Simulation summary

DFT (PBEsol) gives Hf₂InNi₄Zn in P-3m1, no. 164 a density of states within about 0.2 eV of the Fermi level of 0.682 states/eV per atom, a shear modulus (Hill average) of 55.81 GPa, a Young's modulus (Hill average) of 150.2 GPa, an elastic constant C11 of 240.5 GPa, an elastic constant C12 of 137.0 GPa and an elastic constant C13 of 116.3 GPa.

HSE06 hybrid DFT predicts that the (11-20) facet of N₂PSnTi₄ in P-6m2, no. 187 (7.8 Å slab) has a density of states within about 0.2 eV of the Fermi level of 0.392 states/eV per atom.

MS0 gives AsYZr in P4/nmm, no. 129 a density of states within about 0.2 eV of the Fermi level of 0.849 states/eV per atom.

HISS gives the (110) facet of Ag₃Al₃Cu in I4mm, no. 107 (4.2 Å slab) (remark: doubtful) a density of states within about 0.2 eV of the Fermi level of 0.234 states/eV per atom.

DFT (PBEsol) gives a (100) film of NiAgZn4 (about 13 Å thick ({001} on the underlying tetragonal axes), with Cu for the outermost Zn) a density of states within about 0.2 eV of the Fermi level of 0.373 states/eV per atom.

DFT (PBEsol) gives the (101) facet of B₂W₃ in P4/mbm, no. 127 (7.0 Å slab) a density of states within about 0.2 eV of the Fermi level of 0.601 states/eV per atom.

r2SCAN meta-GGA gives the (001) facet of CrW₂ in Cmcm, no. 63 (8.7 Å slab) a density of states within about 0.2 eV of the Fermi level of 0.874 states/eV per atom.

DFT-LDA predicts that a (10-10) film of MgAl2B6 (about 14 Å thick ({11-20} on the underlying hexagonal axes), with In for the outermost Al) has a density of states within about 0.2 eV of the Fermi level of 0.172 states/eV per atom.

HSE06 hybrid DFT gives the (110) surface of ScTiIrNi in F-43m (4.4 Å film) a density of states within about 0.2 eV of the Fermi level of 0.716 states/eV per atom.

DFT-LDA predicts that the (11-20) surface of Hf4BiAsP2 in P-6m2 (9.3 Å film) has a density of states within about 0.2 eV of the Fermi level of 0.422 states/eV per atom.

vdW-DF3-opt1 gives AsGa₂In₂N₃ in P3m1, no. 156 a density of states within about 0.2 eV of the Fermi level of 0.065 states/eV per atom.

DFT-LDA gives a (110) thin film of AuBa₂Mg (≈8-Å-thick layer with the outermost Au substituted by Ag, indices in the ordered crystal's lattice basis) a density of states within about 0.2 eV of the Fermi level of 1.124 states/eV per atom.

DFT (PBEsol) gives the (110) facet of AlNi₂V in Fm-3m, no. 225 (10.1 Å slab) a density of states within about 0.2 eV of the Fermi level of 0.976 states/eV per atom.

BEEF-vdW gives a (11-20) thin film of BaF₆Ni (approximately 11 Å thick, with Br on the outermost F sites) a density of states within about 0.2 eV of the Fermi level of 0.349 states/eV per atom, a spin polarisation near the Fermi level of -25.48 % and a largest spin moment on one atom of 1.734 μB.

r²SCAN+SOC predicts that CuInPd₂ in I4/mmm, no. 139 has a density of states within about 0.2 eV of the Fermi level of 0.238 states/eV per atom and a mean Fermi velocity of 10.63 10⁵ m/s.

HISS predicts that a (10-10) thin film of TaW₆ (t_film ≈ 10 Å, surface ∥ parent {541}_cubic) has a density of states within about 0.2 eV of the Fermi level of 0.434 states/eV per atom.

r²SCAN+SOC gives the (11-20) facet of C₄HfMoZr₂ in R3m, no. 160 (8.1 Å slab) a density of states within about 0.2 eV of the Fermi level of 0.285 states/eV per atom.

DFT (PBEsol) gives the (100) surface of WPt4Cu3 in I4/mmm (9.7 Å film) a density of states within about 0.2 eV of the Fermi level of 0.692 states/eV per atom.

HISS gives CuHf₂Pd in P4/mmm, no. 123 a density of states within about 0.2 eV of the Fermi level of 0.623 states/eV per atom and a mean Fermi velocity of 3.924 10⁵ m/s.

r2SCAN meta-GGA predicts that the (10-10) surface of Cu2Si in P-62m (4.0 Å film) (remark: doubtful) has a density of states within about 0.2 eV of the Fermi level of 0.475 states/eV per atom.

DFT (PBEsol) predicts that the (110) facet of ordered ScAs₀.₅Sb₀.₅ in P4/mmm, no. 123 (8.4 Å slab) has a density of states within about 0.2 eV of the Fermi level of 0.158 states/eV per atom.

r2SCAN meta-GGA predicts that the (110) surface of Y4RhNi in C2/c (12.4 Å film) has a density of states within about 0.2 eV of the Fermi level of 0.986 states/eV per atom.

DFT (PBEsol) gives the (100) facet of CuMg₂Sc in I4/mmm, no. 139 (6.7 Å slab) (remark: doubtful) a density of states within about 0.2 eV of the Fermi level of 0.722 states/eV per atom.

mBEEF predicts that the (10-11) surface of BaCa2Mg2Sn2 in R-3m (13.0 Å film) has a density of states within about 0.2 eV of the Fermi level of 0.480 states/eV per atom.

DFT (PBEsol) predicts that the (101) surface of Ca4InSb in P4/mmm (12.9 Å film) has a density of states within about 0.2 eV of the Fermi level of 0.327 states/eV per atom.

DFT (PBEsol) gives LaTe₃Zr in C2/m, no. 12 a density of states within about 0.2 eV of the Fermi level of 0.614 states/eV per atom, a shear modulus (Hill average) of 32.06 GPa, a Young's modulus (Hill average) of 79.11 GPa, a Poisson's ratio (Hill average) of 0.234, a longitudinal speed of sound in a polycrystal of 3.668 km/s and a transverse speed of sound in a polycrystal of 2.162 km/s.

LDA+U gives the (0001) surface of PuCl3 in P63/m (4.2 Å film) (remark: doubtful) a density of states within about 0.2 eV of the Fermi level of 0.615 states/eV per atom and a spin polarisation near the Fermi level of 100 %.

HSE06 hybrid DFT predicts that the (001) surface of InTeS in Cmcm (14.2 Å film) has a density of states within about 0.2 eV of the Fermi level of 0.234 states/eV per atom.

PBEsol+D3(BJ)-ATM gives the (001) facet of B1 NpSb (18.4 Å slab) a density of states within about 0.2 eV of the Fermi level of 4.161 states/eV per atom, a spin polarisation near the Fermi level of 96.23 % and a largest spin moment on one atom of 3.632 μB.

DFT (PBEsol) predicts that the (001) facet of Ni₄PdS₈ in F-43m, no. 216 (14.2 Å slab) has a density of states within about 0.2 eV of the Fermi level of 0.532 states/eV per atom.

r2SCAN meta-GGA gives the (101) facet of Ba₅In₄Mg₄ in C2/m, no. 12 (4.7 Å slab) a density of states within about 0.2 eV of the Fermi level of 0.882 states/eV per atom.

HSE06 hybrid DFT predicts that the (11-20) surface of Mn2AuC in R-3m (4.3 Å film) has a density of states within about 0.2 eV of the Fermi level of 0.191 states/eV per atom, a spin polarisation near the Fermi level of -18.84 % and a largest spin moment on one atom of 3.405 μB.